Q: What does r2SCAN give for the (0001) surface of MgCu$_2$Zn$_4$ in R-3m, rhombohedral (6.2 Å film)?
A: The calculated band-gap energy is 0.00 eV.

Q: What does PET-OMat-S (machine-learned potential) give for the (110) surface of Cu$_2$HfSe$_2$Te in C2/m, monoclinic (11.5 Å film)?
A: The γ$_{surf}$ is 0.46 J m⁻².

Task: estimate the PBEsol result for WMoCrC3 in P-6.
Answer: electronic density of states near the Fermi level (within about 0.4 eV) 0.266 states/eV per atom

Task: estimate the r2SCAN result for a neutral In vacancy (4-fold site) in Ba$_2$AgIn$_3$Sn$_4$ in P-4m2, tetragonal (30-atom cell).
Answer: average outward displacement of the defect's nearest neighbors -0.125 angstrom and maximum change in position of a host atom 0.137 angstrom

Task: estimate the r2SCAN+D3(BJ)-ATM result for a neutral La vacancy (site 1 of 2) in LaZnAl in Imm2, orthorhombic (24-atom cell) (remark: doubtful: the average over energy may be far from the value at the Fermi level itself, and can even change the other way).
Answer: electronic density of states near the Fermi level (within about 0.4 eV) 0.484 states/eV per atom

Task: estimate the r2SCAN+SOC result for the (100) surface of Ga$_8$Al$_3$ in C2/m, monoclinic (12.8 Å film) (remark: doubtful: it includes the strain energy of another functional's geometry).
Answer: γ$_{surf}$ 0.58 J m⁻²

Task: estimate the BLYP result for Sr$_6$AlGaO$_2$ in Fm-3m, cubic.
Answer: formation energy from the elements -1.30 eV atom⁻¹

Q: What does HSE12 give for a sheet of Pt$_3$TeS$_2$Se$_3$ in Cm, monoclinic (1 layer) (remark: doubtful)?
A: The ionization energy is 5.99 eV.

Task: estimate the PBEsol result for the (001) surface of IrPTe in Pbca, orthorhombic (18.3 Å film).
Answer: ionization energy 4.93 eV

Q: What does PET-OMat-S (machine-learned potential) give for a neutral Ni vacancy in PrNi$_2$ in Fd-3m, cubic (24-atom cell, Ni-rich)?
A: The defect formation energy is 1.61 eV.

Task: estimate the SOGGA result for the (100) surface of ThPt$_2$B$_2$C in I4/mmm, tetragonal (7.6 Å film) (remark: doubtful: it includes the strain energy of another functional's geometry).
Answer: γ$_{surf}$ 2.47 J m⁻²

Task: estimate the LDA result for a sheet of NbWSSe$_3$ in Pmn2$_1$, orthorhombic (1 layer).
Answer: electronic density of states near the Fermi level (within about 0.2 eV) 0.473 states/eV per atom

Q: What does HSE06 give for the (100) surface of Rh$_4$Zn$_3$Sb in I4/mmm, tetragonal (8.6 Å film) (remark: doubtful: it includes the strain energy of another functional's geometry)?
A: The γ$_{surf}$ is 1.59 J m⁻².

Task: estimate the PET-OMAD-S (machine-learned potential) result for the (010) surface of Hf$_3$ZrC$_2$N$_2$ in C2/m, monoclinic (4.9 Å film).
Answer: γ$_{surf}$ 3.49 J m⁻²

Q: What does PBEsol give for a Zn-for-Au substitution in Ba$_2$CaAu in P4/mmm, tetragonal (1 in 8)?
A: The electronic density of states near the Fermi level (within about 0.4 eV) is 1.024 states/eV per atom.

Q: What does PBEsol give for the (11-20) surface of Pt$_3$Cu$_4$Al in R3m, rhombohedral (5.4 Å film)?
A: The γ$_{surf}$ is 1.85 J m⁻².